DFT results

| formula | system | theory | remark | IP (bulk VBM, average of both sides) [eV] |
|---|---|---|---|---|
| slab model of the tetragonal ZrO2 (100) surface (P42/nmc, free-standing, 8 cation layers) | ε∥ = +1.5% (biaxial), both faces clean, (hkl) in the 3.6 × 3.6 × 5.2 Å setting | one-shot HSE06 on r2SCAN+rVV10 orbitals and geometries | this method missed its lab check; it may have no barrier to the lower form; only metastable; the k-mesh can miss a band edge | 7.70 |